Computed values

| crystal | system | method | remark | result |
|---|---|---|---|---|
| a bilayer of GaSe-type GaInSe2 (Se-Ga-In-Se from the bottom) on SnSe2 in AbC AbbA stacking | sites lettered from the bottom, anions in capitals, strained to a common lattice | rev-vdW-DF2 | not checked against measurements | electrostatic potential step Δφ across the slab (vacuum above minus below) -103.9 mV; interlayer shear mode (SM) frequency for rigid layers 16.3 1/cm; ω_LBM (rigid layers) 24.8 1/cm |
| bilayer of GaSe-type Ga2SSe (S-Ga-Ga-Se from the bottom) on SnS2 midway between AbC AccA and AbC BaaB stacking | stacking order: bottom → top, anions: uppercase, in-plane lattices: strained to match | HSE06-D3(BJ) on r2SCAN+rVV10 geometries | not checked against measurements | electrostatic potential step Δφ across the slab (vacuum above minus below) 223.1 mV |